Calculated properties

When the etch step *GaF + HF(g) → *GaF-F + H (on 1 As) (HF splitting its H-F bond; once the site has reacted with 1 HF) on bare In0.5Ga0.5As(110) (1.46 nm² cell) is calculated with r2SCAN+rVV10 (remark: the alloy is an ordered stand-in), the length of the new Ga-F bond in the product is 1.88 Å.